Computed values

Crystal  Symmetry  System  Functional  Result  measured
PbCeV2O8  I-4m2  -  r²SCAN+U  density 5.48 g cm⁻³; energy above the lowest-energy combination of other phases -3 meV atom⁻¹  -
hexagonal RaTaSe3  P63/mmc  -  r²SCAN+rVV10  density 7.93 g cm⁻³; energy above the lowest-energy combination of other phases -67 meV atom⁻¹; cohesive energy per atom 5.15 eV/atom; density of states at the Fermi level 0.27 per eV per atom  -
Fe2NiB  I-4  -  r2SCAN  density 7.79 g cm⁻³; energy above the lowest-energy combination of other phases 60 meV atom⁻¹; cohesive energy per atom 5.19 eV/atom; density of states at the Fermi level 0.60 per eV per atom  -
WC-type ZrSe  P-6m2  -  PBEsol  density 7.28 g cm⁻³; energy above the lowest-energy combination of other phases -149 meV atom⁻¹; density of states at the Fermi level 0.09 per eV per atom  -
Ca7MgSc16Se32  C2/m  no spin  HSEsol  density 4.31 g cm⁻³  -
LiZr3Te6  P-3m1  -  r2SCAN  density 5.89 g cm⁻³; energy above the lowest-energy combination of other phases 14 meV atom⁻¹; cohesive energy per atom 4.32 eV/atom; density of states at the Fermi level 0.34 per eV per atom  -
Ni12Pt2Si7  P-6  -  r2SCAN  density 8.88 g cm⁻³; energy above the lowest-energy combination of other phases 30 meV atom⁻¹; cohesive energy per atom 5.29 eV/atom; density of states at the Fermi level 0.24 per eV per atom  -
monoclinic KBiW2O8  C2/c  -  r2SCAN  density 7.46 g cm⁻³; energy above the lowest-energy combination of other phases -13 meV atom⁻¹; cohesive energy per atom 5.67 eV/atom  density = 7.57 g/cm³ (single crystal)
rhombohedral Hf12Zn12N4Cl  R3m  no spin  r2SCAN  density 11.29 g cm⁻³; cohesive energy per atom 4.71 eV/atom; density of states at the Fermi level 0.471 per eV per atom  -
Cu2Hg3S4  Pbcn  -  r²SCAN+rVV10  density 7.25 g cm⁻³; energy above the lowest-energy combination of other phases 135 meV atom⁻¹; cohesive energy per atom 2.64 eV/atom  -
hexagonal MnAl5  P-62m  -  r2SCAN  density 3.53 g cm⁻³; energy above the lowest-energy combination of other phases 62 meV atom⁻¹; cohesive energy per atom 3.62 eV/atom; density of states at the Fermi level 0.41 per eV per atom  -
Sc6NiTe2  P-62m  -  r²SCAN+rVV10  density 5.03 g cm⁻³; energy above the lowest-energy combination of other phases -15 meV atom⁻¹; cohesive energy per atom 4.67 eV/atom; density of states at the Fermi level 1.07 per eV per atom  -
orthorhombic Y2W3Si4  Pnma  -  r2SCAN  density 9.30 g cm⁻³; energy above the lowest-energy combination of other phases -37 meV atom⁻¹; cohesive energy per atom 6.19 eV/atom; density of states at the Fermi level 0.31 per eV per atom  -
monoclinic Cu8Hg4TcSi3Te8Se8  C2  -  r²SCAN+rVV10  density 6.57 g cm⁻³; energy above the lowest-energy combination of other phases 86 meV atom⁻¹; cohesive energy per atom 3.27 eV/atom  -
Pd7AgAs2  I4/mmm  -  r2SCAN  density 10.27 g cm⁻³; energy above the lowest-energy combination of other phases 30 meV atom⁻¹; cohesive energy per atom 4.01 eV/atom; density of states at the Fermi level 0.45 per eV per atom  -
rhombohedral Tm2GeS  R-3m  -  r2SCAN  density 8.24 g cm⁻³; energy above the lowest-energy combination of other phases 39 meV atom⁻¹; density of states at the Fermi level 0.17 per eV per atom  -
rhombohedral ordered Mg0.25Cd0.75CO3  R-3  -  r²SCAN+rVV10  density 4.65 g cm⁻³; energy above the lowest-energy combination of other phases 2 meV atom⁻¹; cohesive energy per atom 5.27 eV/atom  -
Pb7Ni8NbI8O48  P1  -  HSE06  density 6.57 g cm⁻³; energy above the lowest-energy combination of other phases 21 meV atom⁻¹  -
orthorhombic Hf2ZrN4  Cmcm  -  r2SCAN  density 9.99 g cm⁻³; energy above the lowest-energy combination of other phases -5 meV atom⁻¹; cohesive energy per atom 7.22 eV/atom  -
monoclinic Sc3CO2  C2/m  -  r2SCAN  density 4.28 g cm⁻³; energy above the lowest-energy combination of other phases -45 meV atom⁻¹; cohesive energy per atom 6.79 eV/atom; density of states at the Fermi level 0.22 per eV per atom  -
cubic AuGeTe  P213  -  r²SCAN+rVV10  density 9.51 g cm⁻³; energy above the lowest-energy combination of other phases 15 meV atom⁻¹; cohesive energy per atom 3.50 eV/atom; density of states at the Fermi level 0.42 per eV per atom  -
cubic Ba8LaZr7O24  Pm-3m  -  r²SCAN0  density 6.19 g cm⁻³; energy above the lowest-energy combination of other phases 81 meV atom⁻¹  -
tetragonal CuAl2AsSe2  I-4m2  -  r2SCAN  density 4.41 g cm⁻³; energy above the lowest-energy combination of other phases 13 meV atom⁻¹; cohesive energy per atom 3.87 eV/atom  -
tetragonal RbTbSe4  P4/nbm  -  r2SCAN  density 5.46 g cm⁻³; energy above the lowest-energy combination of other phases -3 meV atom⁻¹  -
hexagonal HgMoN2  P63/mmc  -  r²SCAN+rVV10  density 10.79 g cm⁻³; energy above the lowest-energy combination of other phases 189 meV atom⁻¹; cohesive energy per atom 4.27 eV/atom; density of states at the Fermi level 0.12 per eV per atom  -
triclinic Ag2HgSnTeSe3  P1  -  r²SCAN+rVV10  density 6.60 g cm⁻³; energy above the lowest-energy combination of other phases 28 meV atom⁻¹; cohesive energy per atom 2.88 eV/atom  -
monoclinic Ag2CdSiTe3S  Cm  -  r²SCAN+rVV10  density 5.64 g cm⁻³; energy above the lowest-energy combination of other phases 63 meV atom⁻¹; cohesive energy per atom 3.14 eV/atom  -
triclinic Li2CoTi4O4(AsO4)4  P1  -  r²SCAN+U  density 3.96 g cm⁻³; energy above the lowest-energy combination of other phases 8 meV atom⁻¹  -
tetragonal LiCo8Ni23  P4/mmm  -  r2SCAN  density 8.89 g cm⁻³; energy above the lowest-energy combination of other phases 38 meV atom⁻¹; cohesive energy per atom 4.55 eV/atom; density of states at the Fermi level 1.15 per eV per atom  -
orthorhombic AlTaO4  Pbcn  -  r²SCAN+rVV10  density 7.56 g cm⁻³; energy above the lowest-energy combination of other phases -34 meV atom⁻¹; cohesive energy per atom 7.18 eV/atom  density = 7.47 g/cm³ (alumotantite)
Ca3HoPd4  P4/mmm  -  r2SCAN  density 6.88 g cm⁻³; energy above the lowest-energy combination of other phases 1 meV atom⁻¹; density of states at the Fermi level 0.34 per eV per atom  -
monoclinic Ca5(BO3)3F  Cm  -  r2SCAN  density 2.91 g cm⁻³; energy above the lowest-energy combination of other phases 4 meV atom⁻¹; cohesive energy per atom 6.31 eV/atom  -